Computed values

Task: estimate the r2SCAN+rVV10 result for the reaction Ga(C2H5)2* → GaC2H5* + H* + C2H4(g) (β-hydride elimination; the group's β H atom goes to a surface As atom that is two bonds from its site) at a threefold atom at the trench's edge and the dimer atom that it bears (Ga-H and As-Ga(C2H5)2) on β2 phase of the otherwise clean GaAs(001)-(2×4) surface (2.55 nm² surface cell).
Answer: new H-As bond length in the product 1.52 Å